{"formula": "amorphous InGaZnO₄ with a low mass density of 4.75 g cm⁻³", "case": "O atom (bonded to 1 In and 3 Zn; 3.31 Å from the defect) at interstitial H (charge -1; as H on metal; nearest metals Ga at 1.6 Å, In at 2.3 Å, Zn at 2.7 Å, Ga at 3.0 Å and Ga at 3.0 Å)", "xc": "LAK on r²SCAN geometries", "remark": "such values missed their lab check; a learned potential made the glass; usually not the lowest form at this charge; includes a lasting rearrangement of the glass", "¹⁷O quadrupole coupling constant (C_Q) [MHz]": 2.85}
{"formula": "a-InGaZnO (In:Ga:Zn = 4:2:3)", "case": "O atom (bonded to 3 In; 3.43 Å from the defect) at interstitial H (charge +1; as a hydroxyl; nearest metals Zn at 2.4 Å, In at 2.4 Å, In at 2.7 Å, In at 2.8 Å and In at 3.0 Å)", "xc": "LAK on r²SCAN geometries", "remark": "such values missed their lab check; a learned potential made the glass", "¹⁷O quadrupole coupling constant (C_Q) [MHz]": 4.49}
{"formula": "amorphous In2O3", "case": "O atom (bonded to 4 In at 2.18 to 2.26 Å), defect-free, quenched sample 1", "xc": "HSE06 on r²SCAN geometries", "remark": "such values missed their lab check; a learned potential made the glass; the sign means little, as η is near 1", "¹⁷O quadrupole coupling constant (C_Q) [MHz]": 1.90}